DFT results

LAK on r2SCAN geometries run on non-crystalline InGaZnO4, H atom (neighbours Ga at 1.64 Å (which has 4 O), In at 2.07 Å (5 O); nearest O at 2.49 and 2.49 Å) at an O vacancy holding one H (charge 0; as H on metal; the missing O was bonded to 2 In, 1 Ga and 1 Zn; nearest metals Ga at 2.1 Å, In at 2.2 Å, Zn at 2.3 Å, In at 2.3 Å and Zn at 3.3 Å) (remark: not checked against measurements; a learned potential made the glass; the structure isn't a minimum in HSE06; it may ionize in a larger cell; this form is never the stable one in HSE06) finished: isotropic ¹H hyperfine coupling = 30.1 MHz, principal ¹H hyperfine value (smallest in size) = 23.9 MHz, principal ¹H hyperfine value (middle in size) = 24.8 MHz, principal ¹H hyperfine value (largest in size) = 41.7 MHz